DFT results

DFT (r2SCAN) predicts that Ba4Pt2ZnCuSb4 (Imm2) (-1% uniaxial strain along [001]) has a calculated E_gap of 0.00 eV.
hybrid DFT (HSE06) gives Be2PN3 (Cmc21) (at 2.5 GPa) a calculated E_gap of 6.32 eV.
optB86b-vdW predicts that YIn2GaN4 (P-42m) (on the lattice of YScIn2N4) has a calculated E_gap of 0.49 eV.
HISS predicts that Sr3SiCl2 (Immm) has a calculated E_gap of 0.71 eV.
r²SCAN-L predicts that Mg2PtAl intermetallic (P63/mmc) has a calculated E_gap of 0.00 eV.
r²SCAN50+SOC gives MgAsPN4 (Cc) a calculated E_gap of 7.02 eV.
HISS+SOC predicts that MgRhCu2 (I4/mmm) has a calculated E_gap of 0.00 eV.
B1WC gives In4Sb3P (Cm) (at the lattice parameters of In4As3P) a calculated E_gap of 0.97 eV.
hybrid DFT (HSE06) predicts that silver scandium germanide (Ag2ScGe) (P4/mmm) has a calculated E_gap of 0.00 eV.
PBEsol+SOC predicts that MgGdCu2 (Fm-3m) has a calculated E_gap of 0.00 eV.
DFT (LDA) predicts that barium calcium arsenide (BaCaAs2) (P-6m2) (+1% uniaxial deformation along [1-100]) has a calculated E_gap of 0.00 eV.
HISS predicts that magnesium indium selenide (MgIn2Se4) (I-42m) (-0.8% equibiaxial strain in (110)) has a calculated E_gap of 2.41 eV.
hybrid DFT (HSE06) predicts that CuRh2 intermetallic (P-3m1) has a calculated E_gap of 0.00 eV.
HISS predicts that Ga5P4Sb (I-4m2) has a calculated E_gap of 1.72 eV.
hybrid DFT (HSE06) gives TiCuAl4 intermetallic (P4/mmm) a calculated E_gap of 0.00 eV.
rev-vdW-DF2 gives SnI2 (R-3m) a calculated E_gap of 1.68 eV. As measured, SnI2 (C2/m) has a band gap of 2.4 eV.
r²SCANh+SOC predicts that SnWS4 (R3m) has a calculated E_gap of 0.55 eV.
PBE0 gives Mg6SSe2Te3 (Pm) (+2.4% equibiaxial strain in (100)) a calculated E_gap of 3.49 eV.
hybrid DFT (HSE06) predicts that Cu4Ca2Te3Se (Cm) (at 1.5 gigapascals) has a calculated E_gap of 1.66 eV.
PBEsol+SOC predicts that In4PAs3 (P-4m2) has a calculated E_gap of 0.00 eV.
SCAN gives Ni7Zn (Fm-3m) a calculated E_gap of 0.00 eV.
PBEsol+DMFT gives YV2Al4 intermetallic (I4/mmm) a calculated E_gap of 0.00 eV.
hybrid DFT (HSE06) gives GaAuSTe (Cc) a calculated E_gap of 2.45 eV.
B3PW91 gives Ba3SrAg4Se6 (Cm) (-1% biaxial strain in the (100) plane) a calculated E_gap of 2.32 eV.